DFT results

Formula & System & Theory & Remark & Result \\
\hline
thermal ALD of iridium films on Ir(111) from IrF$_{6}$, with N$_{2}$H$_{4}$ as the second reactant & doses: 10 Pa for 2 s then 100 Pa for 10 s, with 5 s purges & a mean-field microkinetic model on rev-vdW-DF2 (worse than guessing on published processes) & this model missed its lab check; whether it grows is reversed if a metal atom can join or leave the film with one halogen; no growth of Ir; that may be false, as this functional puts deposition too far uphill & net growth per cycle (GPC) of Ir at 100 °C 0.00 atoms/nm²; net growth per cycle (GPC) of Ir at 200 °C 0.00 atoms/nm²; net growth per cycle (GPC) of Ir at 300 °C 0.00 atoms/nm²; net growth per cycle (GPC) of Ir at 400 °C 0.0093 atoms/nm² \\
thermal ALD of IrSi on Si-terminated IrSi(011) (b < a < c setting) using Ir(acac)3 followed by SiH$_{2}$Cl$_{2}$ & doses: 10 Pa for 2 s then 100 Pa for 10 s, with 5 s purges, acac: acetylacetonate & a mean-field microkinetic model on r²SCAN+rVV10//rev-vdW-DF2 (worse than guessing on published processes) & this model missed its lab check; growth from the precursor alone may be false; the model has no sink for the precursor's carbon, so any that stays limits growth; some by-products' volatility is assumed; no growth of IrSi, with solid SiO2 favoured; that may be false, as this functional puts deposition too far uphill & net growth per cycle (GPC) of Ir at 100 °C 0.00 atoms/nm²; net growth per cycle (GPC) of Si at 100 °C 0.00 atoms/nm²; net growth per cycle (GPC) of Ir at 200 °C 0.00 atoms/nm²; net growth per cycle (GPC) of Si at 200 °C 0.00 atoms/nm²; net growth per cycle (GPC) of Ir at 300 °C 0.068 atoms/nm²; net growth per cycle (GPC) of Si at 300 °C 0.074 atoms/nm² \\